Compound	Symmetry	Functional	Result
Ti2Pb3	Fdd2	DFT (r2SCAN)	theoretical band gap 0.00 eV
orthorhombic Sc<sub>4</sub>SiSe<sub>3</sub>	No. 65	DFT (LDA)	density of states within about 0.2 eV of the Fermi level 0.451 states/eV per atom